Within PBE+D3(BJ), hexagonal SrCaMg4 (P63mc) (remark: doubtful: it includes the strain energy of another functional's geometry) is found to have an alloy formation enthalpy from the P63/mmc parent compounds CaMg2 and SrMg2 of 2.547 meV/atom.